Calculated properties

At the DFT (PBEsol) level, In₃Bi₃Se₈ (space group R-3m, rhombohedral) shows a V/N of 30 Å³/atom.
At the r2SCAN meta-GGA level, Bi on the Si site in A15 Nb₃Si (space group Pm-3n, cubic) (1 in 16) shows a density of states N(E) averaged over approximately E_F ± 0.4 eV of 0.980 states/eV per atom.
At the r2SCAN meta-GGA level, vanadium on the Zr site in a sheet of Hf₂ZrS₄Se₂ (1 in 4) shows a ΔE_sub of 2.9 eV.
At the rVV10 level, a two-dimensional (2D) nanosheet of Hf₄ZrSe₁₀ (space group C2/m, monoclinic) (1 layer) shows a ΔE_f of -1.2 eV/atom.
According to DFT (PBEsol), Mg₄PdAu₂ (space group R-3m, rhombohedral) has a V/N of 18 Å³/atom.
According to r2SCAN meta-GGA, Al on the Ni site (site 5 of 5) in Mn₄Fe₃Ni₅ (space group Cm, monoclinic) (1 in 15) (remark: not the ground state) has a ΔE_sub of -0.3 eV.
According to r2SCAN meta-GGA, a neutral Sr-site vacancy in Sr₂RuAlO₆ (space group Fm-3m, cubic) (40-atom cell, from the pure elements) (remark: not the ground state) has a ΔE_f of 8.4 eV.
At the WC level, neutral Ga on the As site (site 7 of 8) in GaAl₃As₄ (space group P3m1, trigonal) (64-atom cell, from the pure elements) (remark: doubtful: it includes the strain energy of another functional's geometry) shows a ΔE_f of 2.7 eV.
According to DFT (PBEsol), a neutral Ge-site vacancy (site 8 of 13) in SnGe₁₃ (space group Cm, monoclinic) (42-atom cell, Ge-rich) (remark: doubtful) has a ΔE_f of 2.3 eV.
At the rev-vdW-DF2 level, Sn on the As site in Rb₄PtAs₂ (space group R-3m, rhombohedral) (1 in 8) (remark: doubtful: it includes the strain energy of another functional's geometry) shows a ΔE_sub of 1.0 eV.
At the DFT (PBEsol) level, Ag on the Ru site (site 3 of 5) in Ru₃Rh (space group P-6m2, hexagonal) (11.1% Ag) shows a density of states N(E) averaged over approximately E_F ± 0.4 eV of 0.940 states/eV per atom.
According to DFT (PBEsol), Ca₂O₂Cl₃ (space group C2/m, monoclinic) has a density of states N(E) averaged over approximately E_F ± 0.2 eV of 0.610 states/eV per atom, a G_Hill of 9.38 GPa, an isotropic Young's modulus in the Voigt–Reuss–Hill (VRH) scheme of 23.90 GPa, a Hill-averaged Poisson ratio of 0.274, a polycrystalline P-wave velocity of 3.550 km/s and a transverse sound velocity v_t of the polycrystalline aggregate of 1.980 km/s.
According to r2SCAN meta-GGA, Sc₄InC₂S (space group P-6m2, hexagonal) has a V/N of 17 Å³/atom.
At the SevenNet-0 (machine-learned potential) level, YbPd₃Pt₂ (space group Cmmm, orthorhombic) shows an elastic Debye temperature θ_D of 241.0 K.
At the HSE06 hybrid DFT level, neutral B on the Ga site (3-fold site) in GaB₃N₂P₂ (space group Cm, monoclinic) (32-atom cell, from the pure elements) (remark: doubtful: it includes the strain energy of another functional's geometry) shows a ΔE_f of 0.0 eV.
According to HSE06 hybrid DFT, GaAl5N6 (space group Amm2) has a computed largest energy gap near the Fermi level of 4.206 eV and a computed energy gap between occupied and unoccupied states of 4.206 eV.